First-principles data

* Ag2CdGeO4 in P-1: DFT-r2SCAN crystallographic density Dx 7.23 g/cc, energy relative to competing phases 15 meV/atom, cohesive energy 3.83 eV per atom
* K3CoO2 in Pnma: DFT-r2SCAN ΔEf -1.21 eV per atom
* rhodium gallium phosphide (RhGa3P2) in P3m1: r2SCAN+rVV10 volume per atom 18.4 Å^3/atom
* AgAuRu2Se5 in P21/c: r2SCAN+rVV10 ΔEf -0.35 eV per atom
* intermetallic Fe7Co8Sn in Pm-3m, double counting: fixed, bands: pbesol, kelvin: 600: PBEsol+DMFT at 600 K with a fixed double counting, paramagnetic energy gap from paramagnetic DMFT 0.0 eV, largest PM-state long-lived site magnetic moment along one axis calculated with DMFT 2.50 μ_B, maximum DMFT instantaneous local moment √⟨m_z²⟩ 2.73 μ_B
* scandium gallium oxide (ScGa3O3) in P-31m: DFT-r2SCAN calculated band gap 0.00 eV
* MoSbO4 in P-421m: DFT-HSE06 calculated min. direct gap 1.81 eV, crystallographic density Dx 5.87 g/cc, energy relative to competing phases 126 meV/atom
* Cd3Cr9TeS15(001) in Pm: DFT-r2SCAN (remark: may be polar) γ_surf 0.71 J m-2
* barium cobalt ruthenium oxide (BaCoRuO5) in P42/mmc: DFT-HSE06 HSE06-calculated average altermagnetic (AM) splitting of opposite-spin bands 0.119 eV
* Y6CrGe in P4/mmm: DFT-r2SCAN net spin moment 0.14 μB per atom
* intermetallic CrIr2Ag in P4/mmm: DFT-r2SCAN crystallographic density Dx 15.34 g/cc, energy relative to competing phases 434 meV/atom, cohesive energy 4.90 eV per atom, density of states at the Fermi level 1.06 per eV per atom
* Ba2GaSe3 in C2: DFT-r2SCAN ΔEf -1.74 eV per atom